* AlNbO4 (Cmmm), N substituting for O (next to 1 Al and 2 Nb), 1 in 16: SevenNet-0 (machine-learned potential) substitutional energy 4.4 eV
* InAl5N6 (P31m), Sn substituting for Al (site 1 of 2), 1 in 15: GGA-PBE substitutional energy 4.8 eV
* ordered Zn₂Sn₀.₅Si₀.₅O₄ (I4̄, tetragonal), Ga_Zn defect, site fraction 1/8: GGA-PBEsol substitutional energy 0.1 eV
* AgGeY (P31m, trigonal), Si_Ge defect (next to 3 Ag and 6 Y), site fraction 1/9: GGA-PBEsol substitutional energy 0.2 eV
* ordered MoS₀.₇₅Te₁.₂₅ (Pm, monoclinic), As_S defect (site 1 of 3), site fraction 1/6: r2SCAN+rVV10 (remark: doubtful: it includes the strain energy of another functional's geometry) substitutional energy 1.8 eV
* AlO₄ScZn (R3m, rhombohedral), Ti_Sc defect, site fraction 1/4: DFT-LDA (remark: doubtful) substitutional energy 2.2 eV
* CGe₂Sn (R3m, rhombohedral), Ga_Ge defect (next to 3 Ge and 1 Sn), site fraction 1/14: GGA-PBEsol substitutional energy 0.0 eV
* AsCuMg (P4/nmm, tetragonal), Se_As defect, site fraction 1/8: PBE+D3(BJ) (remark: doubtful: it includes the strain energy of another functional's geometry) substitutional energy 0.2 eV
* Ca3AsCl3 (Pm-3m), Se substituting for Cl, 1 in 12: DFT-LDA substitutional energy 2.6 eV
* ordered AlSe₀.₆₂₅S₀.₃₇₅ (Pm, monoclinic), Sn_Al defect (site 7 of 8), site fraction 1/16: RPBE+D3 (remark: doubtful: it includes the strain energy of another functional's geometry) substitutional energy 1.5 eV
* ordered PdTeSe₀.₅S₀.₅ (Pm, monoclinic), P_Se defect, site fraction 1/4: GGA-PBE substitutional energy 0.5 eV
* AsGa₃In₄P₆ (Cm, monoclinic), C_P defect (site 5 of 6), site fraction 1/12: r²SCAN substitutional energy 3.3 eV
* ordered Mg₀.₅Cd₀.₂₅Zn₀.₂₅O (Cm, monoclinic), In_Cd defect (site 2 of 2), site fraction 1/4: PET-MAD-S 1.6 (machine-learned potential) substitutional energy -0.2 eV
* BiSbSe3 (R3m), Sn substituting for Sb, 1 in 7: PET-OMat-S+D3(BJ) (machine-learned potential) substitutional energy -0.3 eV
* CGeSi₂ (Pmm2, orthorhombic), Co_Si defect (next to 2 Ge and 2 Si), site fraction 1/16: GGA-PBE substitutional energy -2.7 eV
* CuPt-ordered In₀.₅Ga₀.₅As (R3m, rhombohedral), Cd_In defect, site fraction 1/7: GGA-PBE substitutional energy 0.8 eV